Calculated properties

| formula | symmetry | system | method | result |
|---|---|---|---|---|
| PbSe6Si2Zr | P312 | - | r2SCAN+rVV10 | calculated density 5.11 g cm⁻³; formation energy ΔEcp relative to the most competing phases 25 meV per atom; cohesive energy (E_coh) 4.30 eV per atom |
| Li2Te2Zn | Fdd2 | - | DD-r2SCANH with spin-orbit coupling | DD-r²SCANH Eg(min. direct) − Eg(fundamental) 0.00 eV |
| C12GeSi11 | P-4m2 | (100) facet | r²SCAN | surface energy γ 3.25 J/m² |
| tantalum monosulfide | P-6m2 | (0001) facet | r²SCAN | surface energy γ 0.59 J/m² |